1. amorphous SiO2 with 4.1 OH per nm², etch step (*O)SiF3 + HF(g) → *OH + SiF4(g) (HF breaking the last Si-O back bond, with a neighbouring group of the surface as the proton's relay; once the site has reacted with 1 HF), at a site where one Si atom starts bonded to F at 1.56, F at 1.57, F at 1.57, O at 1.59 Å, 1.45 nm² cell: rev-vdW-DF2//r2SCAN+rVV10 (remark: not checked against measurements; a better way to the gas may need less; one patch of a glass that a learned potential made; one site of one small amorphous model; the surface is metastable, as it has a lower form) desorption energy of the gaseous product 0.28 eV
2. c-Si, Cr-B pair (Cr_i–B_Si), most stable geometry for each charge state: r2SCAN relaxation volume (charge 0) -9.6 Å³, slope of the formation energy with tensile biaxial strain in the (001) plane (charge 0) 74 meV/%, slope of the formation energy with tensile strain under uniaxial stress along [110] (charge 0, minimum over orientations) 25 meV/%, slope of the formation energy with tensile strain under uniaxial stress along [110] (charge 0, maximum over orientations) 44 meV/%
3. adsorption system of NF3 on hydroxylated ZrO2(-111) (monoclinic phase), 4.5 bridging OH nm^-2, molecular adsorption, coverage 0.75 nm⁻²: r2SCAN+rVV10 (remark: not checked against measurements; at best metastable, as a reacted form is lower in r2SCAN+rVV10) adsorption energy (negative if bound) -0.46 eV
4. reaction HfF2Cl2(g) + e⁻ → HfFCl2⁺(g) + F⁻(g) + e⁻: ωB97M-V//ωB97X-D3(BJ) (remark: not checked against measurements) thermochemical threshold energy at 0 K 11.40 eV
5. the gas-phase dissociative electron attachment e⁻ + InF(OH)2 → In(OH)2⁻ + F: CCSD(T)//ωB97X-D3(BJ) (remark: not checked against measurements) thermochemical threshold energy at 0 K 2.19 eV
6. Zr-substituted perovskite CaTiO3 (2 Zr on Ti sites per 8 formula units), a single unstressed quasi-random cell: HSE06 on r2SCAN+rVV10 geometries (remark: not checked against measurements) energy relative to 0.75 perovskite CaTiO3 + 0.25 perovskite CaZrO3 62.3 meV per formula unit
7. gaseous PdOF, name: fluorooxopalladium: PBE0-D3(BJ)//ωB97X-D3(BJ) (remark: not checked against measurements) vertical ionization energy 11.12 eV, adiabatic ionization energy 11.01 eV, vertical electron affinity 2.84 eV, adiabatic electron affinity 2.90 eV, anion vertical detachment energy 3.00 eV
8. coherent rutile TiO2/HfO2 multilayer with periodic (001) stacking, 3 and 1 cation planes in turn, stress-free, space group Imma: r2SCAN+rVV10 (remark: not checked against measurements) share of O in the valence band edge 0.99, share of Ti in the conduction band edge 0.93
9. amorphous Si3N4 with 4.3 F and 4.3 NH per nm², reaction SiMe3(NMe2) → SiMe3* + NMe2* (opening one of the surface's Si-N bonds; SiMe3(NMe2) = (dimethylamino)trimethylsilane), 1.16 nm² cell: r2SCAN+rVV10 (remark: this method missed its lab check on barriers; its edge-sharing tetrahedra may be unusually reactive; one patch of a glass that a learned potential made; the saddle covers only part of the step; the slab has a lower form) activation barrier (from the adsorbed state) 1.01 eV, transition-state energy (relative to the separated reactants) 0.25 eV
10. isolated Cu adatom at the B-type step (triangular microfacet) on Rh(111): transition-state theory on PBEsol (remark: the same calculation in r2SCAN+rVV10 missed its lab check on barriers) rate per path of hopping on the terrace (25 °C) 1.2e+10 s⁻¹, rate per path of hopping on the terrace (100 °C) 3.4e+10 s⁻¹
11. NH adsorbed on TiN(111), with a full layer of NH in the places of the next N, coverage 1.08 per nm², intact: rev-vdW-DF2 (remark: an idealized termination; a bond of the surface opens) shortest bond from adsorbate N to surface Ti 1.72 Å
12. pristine NiSi(010) in the Pnma setting with b as the smallest lattice parameter, surface Si atom (bonded to 4 Ni and Si, and to Ge of the adsorbate; 0.1 Å above the adsorbate-free surface's top heavy atom) beside reacted GeH4 (split into GeH3 (on Ni and Si) and H (on Si)), θ = 0.89 nm⁻²: r2SCAN ΔSCF on r2SCAN+rVV10 geometries (remark: its lab check passed, but had no case like this; the thin slab distorts; the surface is metastable, as it has a lower form; other products may be lower) core-level Si 2p3/2 binding energy (from the Fermi level, calibrated to one measured line) 99.38 eV, core-level Si 2p3/2 binding-energy shift (relative to the substrate's own line) -0.19 eV, initial-state part of the Si 2p3/2 shift (relative to the substrate's own line) -0.11 eV, final-state (screening) part of the Si 2p3/2 shift (relative to the substrate's own line) -0.08 eV